First-principles data

transition-state theory on rev-vdW-DF2//r²SCAN+rVV10 gives bis(cyclopentadienyl)ruthenium adsorbed on a full inhibitor layer of trimethoxy(propyl)silane (bound by Si(nPr)(OMe)3 → SiC5H13O2* + CH3O*; 1.7 per nm²), less one molecule per cell, on clean (100) surface of TiN (1.78 nm² cell) (remark: not checked against measurements; with estimated vibrations) a Arrhenius activation energy of molecular desorption (250 °C) of 0.63 eV, a log10 of the rate constant of molecular desorption in s⁻¹ (150 °C) of 8.7, a log10 of the rate constant of molecular desorption in s⁻¹ (250 °C) of 10.2 and a log10 of the rate constant of molecular desorption in s⁻¹ (350 °C) of 11.1.

transition-state theory on optB88-vdW//r²SCAN+rVV10 predicts that Mo(CO)6 adsorbed on a full inhibitor layer of butyltrihydroxysilane (bound by Si(nBu)(OH)3 + OH* → SiC4H11O3* + H2O; 3.6 per nm²), less one molecule per cell, on amorphous Al2O3 surface with an OH density of 7.2 nm⁻² (1.11 nm² cell) (remark: not checked against measurements; one patch of a glass that a learned potential made; the reference layer relaxed to a lower form; the slab has a lower form; with estimated vibrations) has a Arrhenius activation energy of molecular desorption (250 °C) of 0.82 eV, a log10 of the rate constant of molecular desorption in s⁻¹ (150 °C) of 6.7, a log10 of the rate constant of molecular desorption in s⁻¹ (250 °C) of 8.5 and a log10 of the rate constant of molecular desorption in s⁻¹ (350 °C) of 9.8.